Simulation summary

Crystal, Symmetry, Case, Method, Remark, Result
germanium monosulfide, Amm2, "gallium-on-germanium substitution (Ga_Ge) (4-fold site), 1 in 12", r2SCAN+rVV10, -, substitutional energy -0.03 eV
Sb4Se3, R-3m, "neutral interstitial oxygen (O_i), 28-atom cell", r2SCAN+D3(BJ), -, largest displacement of a host atom 0.472 Å
HfMnIr2Co2Al2, P-4m2, "gallium-on-aluminum substitution (Ga_Al) (8-fold site), 1 in 8", PBEsol, -, DOS near E_F (about ±0.4 eV) 0.311 states/eV per atom; spin polarisation in the vicinity of the Fermi level 46.23 %; total magnetization of the cell 20 μB; maximum site-projected spin moment 3.093 μB
Co3NiCu3, Imm2, "(010) surface, 5.2 Å film", r²SCAN, -, surface formation energy 2.17 J/m2
A15 Ta3Sn, -, "lead-on-tantalum substitution (Pb_Ta), 1 in 24", HSE06, doubtful: it includes the strain energy of another functional's geometry, substitutional energy 1.49 eV
HfRhSi, Pnma, "(100) surface, 12.9 Å film", r²SCAN, -, surface formation energy 2.65 J/m2
TaIrCu2Ni2, Imm2, -, PBEsol, -, theoretical E_gap 0.00 eV
ordered TiTa0.25Nb0.75C2, C2/m, "neutral niobium vacancy (V_Nb) (site 1 of 2), 48-atom cell, from the pure elements", r²SCAN, -, energy of formation 5.80 eV
Ag3Sn4, C2/m, -, r²SCAN, -, E_f 0.10 eV/atom
La2Cu5PdNi4, Cmmm, -, r²SCAN, -, calculated density 8.624 g/cm^3; mean distance to the closest neighbouring atom 2.543 Å; cell parameter a 4.956 Å; b 8.920 Å; lattice parameter c 8.161 Å; average nearest-neighbor distance around Pd (CN = 8) 2.577 Å
tungsten diboride, R-3m, -, PET-OMat-S (machine-learned potential), -, E_f -0.32 eV/atom
Fe9Ge, C2/m, -, HSE12s, -, theoretical E_gap 0.00 eV
Co2N, Pnnm, "(100) surface, 8.4 Å film", HISS, doubtful: it includes the strain energy of another functional's geometry, surface formation energy 2.18 J/m2
SrLaAsSe, R3m, -, r²SCAN, -, theoretical widest band gap in the vicinity of the Fermi level 1.171 eV; theoretical gap between the highest occupied and lowest unoccupied levels 1.171 eV
tin monosulfide, Amm2, -, r2SCAN+rVV10, -, cell parameter a 3.916 Å; b 9.403 Å; lattice parameter c 8.355 Å
In4GaAlSb6, C2, "silicon-on-indium substitution (Si_In) (site 2 of 4), 1 in 12", TM, doubtful: it includes the strain energy of another functional's geometry, substitutional energy 0.74 eV
CaLaCo4As4, P4/mmm, -, HSE06, -, magnetic moment 0.41 μB/atom
Pt9AuCu2, P4/mmm, "neutral Au vacancy, 48-atom cell", SOGGA, -, DOS near E_F (about ±0.4 eV) 0.950 states/eV per atom
Hf2MoPtSi2, Pmn21, -, PBEsol, -, DOS near E_F (about ±0.4 eV) 0.560 states/eV per atom; polycrystalline shear modulus in the Voigt-Reuss-Hill approximation 90.34 GPa; aggregate Young's modulus Y (VRH) 235.1 GPa; Poisson's ratio (Hill) 0.301; aggregate compressional wave velocity V_P 5.119 km/s; v_t (polycrystal) 2.730 km/s
Eu2CoS2Te2O14, P-1, -, HISS, doubtful, theoretical widest band gap in the vicinity of the Fermi level 3.510 eV
beta-bismuth trifluoride (100), -, 16.3 Å film, HSE06, -, mean distance to the closest neighbouring atom 2.176 Å; slab thickness d between the centres of the outermost atoms 15.58 Å; min. internuclear distance 2.042 Å
L12 PdCu3, Pm-3m, "molybdenum-on-palladium substitution (Mo_Pd), 25% Mo", r²SCAN, -, DOS near E_F (about ±0.4 eV) 0.594 states/eV per atom
Sc3CuZn3Si2, P31m, "neutral Sc vacancy, 27-atom cell", r²SCAN, -, average nearest-neighbor outward relaxation at the defect site -0.029 Å; largest displacement of a host atom 0.080 Å
CsKCdPb, Ama2, "indium-on-lead substitution (In_Pb), 1 in 8", HISS, -, total magnetization of the cell 1 μB; maximum site-projected spin moment 0.149 μB
TiVRuSn, F-43m, "(110) surface, 6.7 Å film", r2SCAN+D3(BJ), -, surface formation energy 2.38 J/m2
ordered Mg0.75Zn0.25O, P4/nmm, "fluorine-on-oxygen substitution (F_O) (site 1 of 4), 3.12% F", HSE06, -, theoretical gap between the highest occupied and lowest unoccupied levels 0.000 eV
Ir5Ge7, I4mm, "neutral germanium vacancy (V_Ge) (site 1 of 3), 36-atom cell, Ge-rich", r²SCAN, -, energy of formation 2.27 eV
TiPt2Zn2 (001), C2/m, 13.3 Å film, HSE06, doubtful: it includes the strain energy of another functional's geometry, surface formation energy 1.29 J/m2
YZr2Ga (110), Cmcm, 8.3 Å film, rMS-RPBEl, -, theoretical E_gap 0.00 eV
TiRh3 (111), Pm-3m, 6.6 Å film, LDA, -, DOS near E_F (about ±0.2 eV) 1.283 states/eV per atom
ordered Mg0.5Hg0.5Te, Pmn21, -, PET-MAD-S 1.6 (machine-learned potential), -, lowest q = 0 optical phonon frequency ν_opt (minus sign if imaginary) 20.20 cm^-1
Cs2NaVO4 (010), P21/m, 12.3 Å film, r2SCAN+D3(BJ), -, electron affinity (EA) 1.21 eV